CoSBr (Pmmn, orthorhombic)
functional: r2SCAN
remark: doubtful: it includes the strain energy of another functional's geometry
formation energy: -0.57 eV/atom

MnAuCoNi5 (Pmmm, orthorhombic)
functional: PBE
remark: doubtful: it includes the strain energy of another functional's geometry
formation energy: 0.05 eV/atom

Ag3In4Sn (Pm, monoclinic)
functional: PBEsol
formation energy: 0.01 eV/atom

NaCuB2Te4 (I422, tetragonal)
functional: PBE+D3(BJ)
remark: doubtful: it includes the strain energy of another functional's geometry
formation energy: 0.19 eV/atom

Sc2RuAlO6 (I4/m, tetragonal)
functional: PBE
formation energy: -2.35 eV/atom

AuGaO2 (P4mm, tetragonal)
functional: MACE-MPA-0 (machine-learned potential)
remark: doubtful: it includes the strain energy of another functional's geometry
formation energy: -0.50 eV/atom

Sr2VTaO6 (I4/m, tetragonal)
functional: PBE+U
formation energy: -3.28 eV/atom

Hg6Sn2Se7Te (Pm, monoclinic)
functional: PBEsol
formation energy: -0.22 eV/atom

Al4TiC4 (P-3m1)
functional: PBE
formation energy: -0.25 eV/atom

VTaNb2N4 (P-6m2, hexagonal), P-6m2-ordered, unlike-pair fraction 9%
functional: WC
remark: doubtful: it includes the strain energy of another functional's geometry
formation energy: -1.31 eV/atom

double perovskite Cs2AgInF6
functional: SevenNet-0+D3(BJ) (machine-learned potential)
formation energy: -2.40 eV/atom

Pt2V2S7Te (P3m1, trigonal)
functional: LDA
remark: doubtful: it includes the strain energy of another functional's geometry
formation energy: -0.49 eV/atom

RuCoNi3Al5 (Amm2, orthorhombic)
functional: PBE
formation energy: -0.66 eV/atom

Hf2TiCN2 (Imm2, orthorhombic)
functional: PBE
formation energy: -1.52 eV/atom

tetragonal calcium titanate
functional: r2SCAN
formation energy: -3.47 eV/atom
experiment: CaTiO3 (Pnma): formation enthalpy -1658.5 kJ/mol (298 K)

CsRbHfF6 (P3m1, trigonal)
functional: PET-MAD-S 1.6 (machine-learned potential)
formation energy: -3.72 eV/atom